{"formula": "C30H22Cl2N2O4Pt", "sg": "P-1", "xc": "HSE06 hybrid DFT", "computed E_g (direct) [eV]": 3.25, "computed E_gap with SO coupling [eV]": 3.05, "computed lowest direct bandgap including spin-orbit interaction [eV]": 3.05}
{"formula": "AsF6In", "sg": "R-3", "xc": "HSE06 hybrid DFT", "computed E_g (direct) [eV]": 4.95, "computed E_gap with SO coupling [eV]": 4.77}
{"formula": "thallium manganese neptunium selenide (Tl2MnNp2Se6)", "sg": "C2/m", "xc": "r²SCAN+rVV10", "computed E_g (direct) [eV]": 0.71, "computed E_gap with SO coupling [eV]": 0.61}
{"formula": "cobalt vanadium selenide (Co3VSe4)", "sg": "R3m", "xc": "HSE06 hybrid DFT", "computed E_g (direct) [eV]": 1.73}
{"formula": "Br4Cs2I2Tc", "sg": "I4/mmm", "xc": "HSE06 hybrid DFT", "computed E_g (direct) [eV]": 2.30}
{"formula": "C14H13Cl2NO3", "sg": "P-1", "xc": "HSE06 hybrid DFT", "computed E_g (direct) [eV]": 3.31, "computed E_gap with SO coupling [eV]": 3.31}
{"formula": "BiSeTe", "sg": "C2/m", "xc": "HSE06 hybrid DFT", "computed E_g (direct) [eV]": 0.76, "computed E_gap with SO coupling [eV]": 0.30, "computed lowest direct bandgap including spin-orbit interaction [eV]": 0.35}
{"formula": "TlNiPaS3", "sg": "Cmcm", "xc": "HSE06 hybrid DFT", "computed E_g (direct) [eV]": 1.51, "computed E_gap with SO coupling [eV]": 1.17, "computed lowest direct bandgap including spin-orbit interaction [eV]": 1.37}
{"formula": "ClNTl", "sg": "Immm", "xc": "r²SCAN+rVV10", "computed E_g (direct) [eV]": 3.59, "computed E_gap with SO coupling [eV]": 3.27}
{"formula": "titanium tantalum vanadium oxide (TiTaV2O6)", "sg": "P1", "xc": "HSE06 hybrid DFT", "computed E_g (direct) [eV]": 2.23, "computed E_gap with SO coupling [eV]": 2.02}
{"formula": "francium lithium plutonium bromide (Fr2LiPuBr6)", "sg": "Fm-3m", "xc": "HSE06 hybrid DFT", "computed E_g (direct) [eV]": 3.49}
{"formula": "C11H14O5", "sg": "P2_1", "xc": "HSE06 hybrid DFT", "computed E_g (direct) [eV]": 4.67, "computed E_gap with SO coupling [eV]": 4.67}
{"formula": "I2NpO2Pr", "sg": "P4mm", "xc": "HSE06 hybrid DFT", "remark": "4f levels left out", "computed E_g (direct) [eV]": 3.10}
{"formula": "Br2Cl4Rb2Ti", "sg": "I4/mmm", "xc": "HSE06 hybrid DFT", "computed E_g (direct) [eV]": 2.98, "computed E_gap with SO coupling [eV]": 2.83, "computed lowest direct bandgap including spin-orbit interaction [eV]": 2.86}
{"formula": "thallium silver indium chloride (TlAgIn2Cl8)", "sg": "R-3", "xc": "r²SCAN+rVV10", "computed E_g (direct) [eV]": 2.97, "computed E_gap with SO coupling [eV]": 2.94}
{"formula": "rubidium silver lutetium fluoride (Rb2AgLuF6)", "sg": "I4/m", "xc": "r2SCAN meta-GGA", "computed E_g (direct) [eV]": 3.70}
{"formula": "F2HNa3", "sg": "Immm", "xc": "HSE06 hybrid DFT", "computed E_g (direct) [eV]": 6.85, "computed E_gap with SO coupling [eV]": 5.86}
{"formula": "CCl3F", "sg": "Pbca", "xc": "HSE06 hybrid DFT", "computed E_g (direct) [eV]": 6.33, "computed E_gap with SO coupling [eV]": 6.33}
{"formula": "SrCaPb intermetallic", "sg": "Pnma", "xc": "HSE06 hybrid DFT", "computed E_g (direct) [eV]": 0.64, "computed E_gap with SO coupling [eV]": 0.43, "computed lowest direct bandgap including spin-orbit interaction [eV]": 0.43}
{"formula": "KBaBi intermetallic", "sg": "P6_3/mmc", "xc": "HSE06 hybrid DFT", "computed E_g (direct) [eV]": 0.36, "computed E_gap with SO coupling [eV]": 0.19, "computed lowest direct bandgap including spin-orbit interaction [eV]": 0.19}
{"formula": "copper cadmium fluoride (CuCdF6)", "sg": "R-3", "xc": "HSE06 hybrid DFT", "computed E_g (direct) [eV]": 1.35}
{"formula": "radium lead selenide (RaPb4Se5)", "sg": "Immm", "xc": "HSE06 hybrid DFT", "computed E_g (direct) [eV]": 1.55, "computed E_gap with SO coupling [eV]": 0.80, "computed lowest direct bandgap including spin-orbit interaction [eV]": 0.83}
{"formula": "thallium silver molybdenum oxide (Tl3AgMo2O8)", "sg": "P-3m1", "xc": "HSE06 hybrid DFT", "computed E_g (direct) [eV]": 4.43, "computed E_gap with SO coupling [eV]": 4.06, "computed lowest direct bandgap including spin-orbit interaction [eV]": 4.26}
{"formula": "LiCu2AsSe4", "sg": "I-42m", "xc": "HSE06 hybrid DFT", "computed E_g (direct) [eV]": 0.92, "computed E_gap with SO coupling [eV]": 0.84, "computed lowest direct bandgap including spin-orbit interaction [eV]": 0.84}